Calculated properties

crystal; symmetry; system; method; result
tetragonal TiAgCuAl; P4mm; neutral Cu-on-Ti antisite defect (CuTi), 32-atom supercell; r2SCAN; N(E) within ~0.4 eV of E_F 0.538 states/eV per atom
NiAs-type CoSb; P6₃/mmc; -; r2SCAN; N(E) within ~0.4 eV of E_F 0.670 states/eV per atom
cubic TiNi₄Au; F-43m; neutral missing Au atom (VAu), 24-atom supercell; r2SCAN; N(E) within ~0.4 eV of E_F 0.798 states/eV per atom
triclinic La₆Sn₂Te₃S; P-1; -; BEEF-vdW; N(E) within ~0.4 eV of E_F 0.535 states/eV per atom
Sn5Ge2Si5; P3m1; neutral Si vacancy (site 3 of 5), 36-atom cell; r2SCAN; N(E) within ~0.4 eV of E_F 0.180 states/eV per atom
hexagonal GdCo₃Ga₂; P6/mmm; neutral missing Gd atom (VGd) (6-fold site), 36-atom supercell; r2SCAN; "N(E) within ~0.4 eV of E_F 0.656 states/eV per atom; spin polarisation of the electronic states near the Fermi level -24.53 %; maximum atom-resolved spin moment 6.896 Bohr magnetons"
tetragonal SnSi₄CGe₄; I-4m2; -; HSE06; N(E) within ~0.4 eV of E_F 0.085 states/eV per atom
tetragonal Mg₂ScSn; P4/mmm; Bi-on-Sn substitution (BiSn), 1/8 substitution; SOGGA; N(E) within ~0.4 eV of E_F 0.437 states/eV per atom
cubic CaAg; Pm-3m; -; HISS; N(E) within ~0.4 eV of E_F 0.552 states/eV per atom
monoclinic Sr₃Al₂Si₂; C2/m; Sn-on-Al substitution (SnAl), 1/10 substitution; PBEsol; N(E) within ~0.4 eV of E_F 0.376 states/eV per atom
TaNb3Sn8; P422; -; r2SCAN+rVV10; "N(E) within ~0.4 eV of E_F 0.537 states/eV per atom; mixing energy relative to TaSn₂ and NbSn₂ in the I4/mcm structure -0.770 meV per atom"
tetragonal Sr₃CaFe₄O₁₂; P4/mmm; Cu-on-Fe substitution (CuFe), 1/8 substitution; PBEsol; "N(E) within ~0.4 eV of E_F 0.238 states/eV per atom; spin polarisation of the electronic states near the Fermi level -28.41 %; net spin magnetization integrated over the cell 23.68 Bohr magnetons; maximum atom-resolved spin moment 2.694 Bohr magnetons"